Calculated properties

[r2SCAN with HSE06 band edges] GaN(000-1) covered by RuZn3 (remark: this method failed its lab check): n-type SBH = 1.78 eV, p-type SBH = 1.38 eV
[r2SCAN with HSE06 band edges] GaAs(001) covered by Hf (remark: this method failed a lab check: a barrier's change between two contacts on one III–V crystal; this method failed a lab check: a barrier's change between two nitrides or other such compounds on Si or Ge): n-type SBH = 0.57 eV, p-type SBH = 0.66 eV; vs experimental value: Hf on GaAs: Schottky barrier for electrons = 0.72 eV (300 K, n-type), Schottky barrier for holes = 0.68 eV (300 K, p-type)
[r2SCAN with HSE06 band edges] GaN(10-10) covered by ZrRuSi (remark: this method failed its lab check): n-type SBH = 1.16 eV, p-type SBH = 2.00 eV
[r2SCAN with HSE06 band edges] Ge(001) covered by Rh2Si: n-type SBH = 0.62 eV, p-type SBH = 0.03 eV